Calculated properties

With DFT-r2SCAN, we obtain for tetragonal HfWO4 [I4_1md, #109] a lowest optical phonon at the zone centre (negative if imaginary) of 84.58 cm⁻¹.
With DFT-r2SCAN, we obtain for monoclinic ZrMo2O8 [C2/c, #15] (uniaxially strained by -1.6% along [010]) a lowest optical phonon at the zone centre (negative if imaginary) of 64.73 cm⁻¹, a mean electronic relative permittivity of 4.602 and a long-wavelength refractive index (mean over directions) of 2.145.
With DFT-PBEsol, we obtain for hexagonal TiIrGe [P-6m2, #187] a lowest optical phonon at the zone centre (negative if imaginary) of 108.1 cm⁻¹.
With DFT-PBEsol, we obtain for orthorhombic Zn3TeS2 [I2_12_12_1, #24] a lowest optical phonon at the zone centre (negative if imaginary) of 44.40 cm⁻¹.